DFT results

## 3-layer stack of MoSi2N4 in AbBcBbA BaAcAaB AbBcBbA stacking, sites lettered from the bottom, anions in capitals
rev-vdW-DF2 results
remark: not checked against measurements
lattice constant (fixed at the lone layer's): 2.903 Å
interlayer binding energy (per interface): 25.44 meV/Å²
electrostatic potential step (vacuum above minus below): 0.0 mV
out-of-plane 2D polarization (positive upward): 0.000 pC/m

## O vacancy in a sandwich of monoclinic HfO2(001) between Ti3AlC(001) electrodes, 7.4 Å from the electrode's outer plane at interface 1, in the monoclinic HfO2, at a site bonded to 3 Hf, 7.5×10¹³ per cm²
LAK results
remark: one site in one model; far spins add noise; not checked against measurements
formation energy at the electrode's Fermi level (against O2 molecules): 6.75 eV
scavenging energy to move this site's O into the electrode (negative if favourable) (between the electrode's inner atoms): 2.90 eV
scavenging energy to move this site's O into the electrode (negative if favourable) (in a vacancy of C that the electrode already has): 1.59 eV
energy to move this site's O to the nearer interface (negative if favourable): 1.20 eV

## free pair of neutral chlorine and rubidium atoms, lowest electronic state found, head-on collision, by centre-of-mass energy
scalar-relativistic LDA results
remark: not checked against measurements
distance of closest approach (at 1 eV): 1.899 Å
distance of closest approach (at 3 eV): 1.820 Å
distance of closest approach (at 10 eV): 1.636 Å
distance of closest approach (at 30 eV): 1.364 Å
distance of closest approach (at 100 eV): 1.056 Å
distance of closest approach (at 300 eV): 0.785 Å

## 4H-SiC, interstitial Ti atom (Ti_i), 4H polytype, charge 0, spin 1, about Cs symmetry, nucleus: C with 4 Si at 1.80 to 1.97 Å and 1 Ti at 2.14 Å, 2.14 Å from the atom with the most spin, mean of 2 alike
DD-PBE0 on HSE06 geometries results
remark: the ground state is unsure
isotropic ¹³C hyperfine coupling a: -0.09 MHz
axial ¹³C hyperfine coupling b (A∥ = a + 2b): 2.35 MHz
net spin on the atom (in its Voronoi cell): 0.083 electrons